NbCoAl (Pnma), (100) surface, 9.0 Å film
functional: HSE06
density of states within about 0.2 eV of the Fermi level: 0.482 states/eV per atom

In2Si2O7 (C2/m), point defect Nb_{In}, 1/6 substitution
functional: r²SCAN
lattice constant a: 6.660 Å
lattice constant b: 8.704 Å
lattice constant c: 4.676 Å
mean distance from the doped site to its 6 nearest neighbours: 2.149 Å
change in volume per atom: -0.059 %

MnFe2Co3Ni6 (P2/m), point defect Ag_{Fe}, 1/4 substitution
functional: r²SCAN
substitution energy: 1.9 eV

Ti3SiC (Cmcm), point defect Mo_{Ti} (14-fold site), 1/18 substitution
functional: LDA
remark: doubtful: it includes the strain energy of another functional's geometry
substitution energy: 0.5 eV

WCo2Ni (I4/mmm), (100) facet, d_slab = 5.4 Å
functional: r2SCAN+rVV10
density of states within about 0.2 eV of the Fermi level: 1.504 states/eV per atom

Au7Ag5 (C2/m)
functional: r2SCAN+D3(BJ)+SOC
computed band gap: 0.0 eV

Ca2ScCu9 (C2/m), (100) surface, 12.2 Å film
functional: PBEsol
surface energy: 1.2 J/m²

La2Se3 (P21/m), neutral La interstitial, 30-atom cell, Se-rich
functional: rVV10
remark: doubtful: it includes the strain energy of another functional's geometry
formation energy: 4.4 eV

HfTi3Al2C2 (P3m1), Nb substituting for Ti (site 3 of 3), 1 in 12
functional: MS1
density of states within about 0.4 eV of the Fermi level: 0.353 states/eV per atom

ordered Mg0.5Zn0.5O (P-421m), point defect Vac_{O}^{0} (next to 1 Mg and 3 Zn), 32-atom host supercell, chemical potentials taken from the elemental phases
functional: r2SCAN+D3(BJ)
formation energy: 4.7 eV

CoPdO3 (R-3), point defect Co_{i}^{0}, 40-atom host supercell, chemical potentials taken from the elemental phases
functional: PBEsol
formation energy: 1.6 eV

Li3TbBi2 (P-3m1)
functional: HSE12
density of states within about 0.2 eV of the Fermi level: 0.021 states/eV per atom
spin polarisation near the Fermi level: 94.32 %
largest spin moment on one atom: 6.079 μB

CoPt3Ni2 (C2/m), (100) facet, d_slab = 19.4 Å
functional: r2SCAN+rVV10
computed band gap: 0.0 eV

La5NO2Se4 (C2/m)
functional: PBEsol
electron effective mass: 1.24 electron masses

InGa3TeSe3 (P1), S substituting for Se (site 6 of 6), 1 in 12
functional: rVV10
lattice constant a: 3.992 Å
lattice constant b: 6.887 Å
lattice constant c: 16.84 Å
mean distance from the doped site to its 3 nearest neighbours: 2.564 Å
change in volume per atom: -0.637 %

Mg2SiO4 (Cmc21), point defect W_{Si}, 1/10 substitution
functional: PBEsol
remark: doubtful: two programs disagree under PBEsol
largest spin moment on one atom: 0.902 μB

Hf3ZrTi4Al6 (Imm2)
functional: MACE-MPA-0 (machine-learned potential)
formation energy: -0.3 eV per atom

Mg2Sc3Ag3 (P-1), point defect Mg_{Ag}^{0} (8-fold site), 32-atom host supercell, chemical potentials taken from the elemental phases
functional: WC
remark: doubtful: it includes the strain energy of another functional's geometry
formation energy: 0.6 eV

Ru4CoNi3Al8 (I4/mmm)
functional: PET-OMat-S (machine-learned potential)
transverse speed of sound in a polycrystal: 4.009 km/s
elastic Debye temperature: 566.7 K

SnGe3PbC5 (R3m)
functional: HSE06
computed band gap: 0.0 eV

Ba6Os2N6O (R-3)
functional: EV93
magnetic moment: 0.1 μB per atom

TaNb2W8 (C2/m), (001) facet, d_slab = 13.7 Å
functional: r²SCAN
work function: 3.8 eV

Cr2B (I4/mcm), (100) facet, d_slab = 7.6 Å
functional: r²SCAN
remark: doubtful
surface energy: 3.6 J/m²

Au7Ag3 (P-1), point defect Ag_{Au}^{0} (site 1 of 4), 30-site supercell
functional: r²SCAN
mean outward shift of the defect site's first shell of neighbours: -0.003 Å
largest shift of a host atom: 0.026 Å